crystal	symmetry	method	calculated electronic band gap [eV]
YPaSe4	C2/m	HSE06 hybrid DFT	1.92
Ag2RhF6	No. 136	HSE06 hybrid DFT	0.90
cubic Rb2MnF6	-	HSE06 hybrid DFT	5.74
Sc2SiS	No. 166	HSE06 hybrid DFT	0.00
YAg2BiS4	No. 10	r2SCAN meta-GGA	1.00
V2O3F2	No. 2	HSE06 hybrid DFT	2.19
GaAm3O6	Cmc21	HSE06 hybrid DFT	2.67
Li2Fe3(P2O7)2	P21/c	HSE06 hybrid DFT	4.00
C13H9NO6	No. 2	HSE06 hybrid DFT	2.99
C11H12ClN3S2	P-1	HSE06 hybrid DFT	3.34
AlTi4Se4S4	F-43m	HSE06 hybrid DFT	1.09
AgMgCl4	P21/c	HSE06 hybrid DFT	1.46
Cu2Mo(NH3)4(CN)8	No. 43	HSE06 hybrid DFT	2.97
Tl3La2UTe6	No. 12	r2SCAN+rVV10	0.82
Gd7Rh3	No. 186	r2SCAN meta-GGA	0.00
K3InV2Cl9	No. 164	HSE06 hybrid DFT	0.31